Calculated properties

InGaZnO4 (space group P2/m, monoclinic), S_O center, ordered cations, at the O site with nearest neighbours 3 In + 1 Zn (d_avg = 2.12 Å), spin moment 0 μB in the +4 charge state and 1 μB in the +3 charge state by r2SCAN meta-GGA (remark: it has rearranged away from the named sites; one charge is never the lowest (negative U); an unsure charge correction; one vibration describes it poorly; such barriers missed their lab check, and real ones can be far lower) → classical capture barrier from the configuration-coordinate curves (hole capture at charge +3) 0.38 eV
diamond-cubic Ge (space group Fd-3m), Ag on Ge's site, net spin 1 μB at charge -2 and 0 μB at charge -3 by HSE06 hybrid DFT (remark: such barriers missed their lab check, and real ones can be far lower) → classical capture barrier from the configuration-coordinate curves (electron capture at charge -2) 0.01 eV, Marcus capture barrier (electron capture at charge -2) 0.01 eV, Marcus capture barrier (hole capture at charge -3) 1.27 eV
beta-Si3N4, Au_i center, spin state with total moment 1 μB for defect charge -2 and 0 μB for defect charge -3 by HISS (remark: one charge is never the lowest (negative U); such barriers missed their lab check, and real ones can be far lower) → classical capture barrier from the configuration-coordinate curves (electron capture at charge -2) 0.01 eV, Marcus capture barrier (electron capture at charge -2) 0.01 eV
Si, C_Si-As_Si, spin state with total moment 0 μB for defect charge +1 and 1 μB for defect charge 0 by HISS (remark: the pair isn't bound at some charges; such barriers missed their lab check, and real ones can be far lower) → classical capture barrier from the configuration-coordinate curves (hole capture at charge 0) 0.00 eV
diamond (C), H_i center, spin state with total moment 0 μB for defect charge +1 and 1 μB for defect charge 0 by r2SCAN meta-GGA (remark: from an extrapolated curve; such barriers missed their lab check, and real ones can be far lower) → classical capture barrier from the configuration-coordinate curves (electron capture at charge +1) 1.08 eV
monoclinic HfO2 (space group P21/c, monoclinic), Se_O center, on O bonded to 4 Hf at 2.20 Å on average, magnetization 0 μB per cell at charge +4 and 1 μB per cell at charge +3, not the lowest-energy form at charge +3 by HSE06 hybrid DFT (remark: it has rearranged away from the named sites; one charge is never the lowest (negative U); from an extrapolated curve; such barriers missed their lab check, and real ones can be far lower) → classical capture barrier from the configuration-coordinate curves (electron capture at charge +4) 0.28 eV
GaN, Ti_i center, spin state with total moment 1 μB for defect charge +3 and 2 μB for defect charge +2 by r2SCAN meta-GGA (remark: one vibration describes it poorly; from an extrapolated curve; such barriers missed their lab check, and real ones can be far lower) → classical capture barrier from the configuration-coordinate curves (electron capture at charge +3) 0.00 eV, Marcus capture barrier (electron capture at charge +3) 0.01 eV, classical capture barrier from the configuration-coordinate curves (hole capture at charge +2) 0.52 eV, Marcus capture barrier (hole capture at charge +2) 0.10 eV
HfZrO4 (space group Pc, monoclinic), Cu_Hf center, spin state with total moment 1 μB for defect charge -2 and 0 μB for defect charge -3 by r2SCAN meta-GGA (remark: one vibration describes it poorly; the host also self-traps holes; such barriers missed their lab check, and real ones can be far lower) → classical capture barrier from the configuration-coordinate curves (hole capture at charge -3) 0.93 eV, Marcus capture barrier (hole capture at charge -3) 0.79 eV
zincblende SiGe, B_i center, ordered compound, not a random alloy, M_tot(q = 0) = 1 μB, M_tot(q = -1) = 0 μB, q = -1 in a local, not global, energy minimum by r2SCAN meta-GGA (remark: one charge is never the lowest (negative U); a lower electronic state was found; such barriers missed their lab check, and real ones can be far lower) → classical capture barrier from the configuration-coordinate curves (electron capture at charge 0) 0.04 eV, Marcus capture barrier (electron capture at charge 0) 0.03 eV
β-Ga2O3, As_O center, on O bonded to 4 Ga at 2.01 Å on average, magnetization 0 μB per cell at charge +3 and 1 μB per cell at charge +2, not the lowest-energy form at charge +2 by DD-r2SCAN (remark: it has rearranged away from the named sites; one charge is never the lowest (negative U); the carrier changes its orbital on the way; from an extrapolated curve; such barriers missed their lab check, and real ones can be far lower) → classical capture barrier from the configuration-coordinate curves (electron capture at charge +3) 0.05 eV, Marcus capture barrier (electron capture at charge +3) 0.05 eV
monoclinic ZrO2 (space group P21/c), Hg on Zr's site, net spin 0 μB at charge 0 and 1 μB at charge -1, in a metastable form at charge -1 by DD-r2SCAN (remark: one charge is never the lowest (negative U); one vibration describes it poorly; the host also self-traps holes; such barriers missed their lab check, and real ones can be far lower) → classical capture barrier from the configuration-coordinate curves (hole capture at charge -1) 2.46 eV, Marcus capture barrier (hole capture at charge -1) 1.27 eV
alpha-quartz SiO2 (space group P3221), Mg on Si's site next to interstitial H, net spin 1 μB at charge +2 and 0 μB at charge +1 by DD-r2SCAN (remark: it has rearranged away from the named sites; the same atoms are lower as another defect; such barriers missed their lab check, and real ones can be far lower) → classical capture barrier from the configuration-coordinate curves (hole capture at charge +1) 0.06 eV, Marcus capture barrier (hole capture at charge +1) 0.03 eV
ZnO, H_i-V_O, total magnetic moment 1 μB for q = +2 and 0 μB for q = +1, metastable configuration at q = +1 by DD-r2SCAN (remark: one charge is never the lowest (negative U); the pair isn't bound at some charges; from an extrapolated curve; such barriers missed their lab check, and real ones can be far lower) → classical capture barrier from the configuration-coordinate curves (hole capture at charge +1) 0.02 eV
hexagonal La2O3 (space group P-3m1), Zn on La's site, net spin 1 μB at charge 0 and 0 μB at charge -1 by DD-r2SCAN (remark: the same atoms are lower as another defect; the host also self-traps holes; from an extrapolated curve; such barriers missed their lab check, and real ones can be far lower) → classical capture barrier from the configuration-coordinate curves (hole capture at charge -1) 0.02 eV
4H-SiC (space group P63mc), vacancy of C, on the quasi-cubic site of C, net spin 1 μB at charge -1 and 0 μB at charge -2 by r2SCAN meta-GGA (remark: one charge is never the lowest (negative U); this level is far from its measurements; such barriers missed their lab check, and real ones can be far lower) → classical capture barrier from the configuration-coordinate curves (electron capture at charge -1) 0.07 eV, Marcus capture barrier (electron capture at charge -1) 0.05 eV, Marcus capture barrier (hole capture at charge -2) 1.20 eV
bixbyite In2O3 (space group Ia-3, cubic), Cr_In center, on In bonded to 6 O at 2.19 Å on average, magnetization 2 μB per cell at charge +1 and 3 μB per cell at charge 0, not the lowest-energy form at charge 0 by HISS (remark: the host also self-traps holes; such barriers missed their lab check, and real ones can be far lower) → classical capture barrier from the configuration-coordinate curves (hole capture at charge 0) 0.05 eV, Marcus capture barrier (hole capture at charge 0) 0.03 eV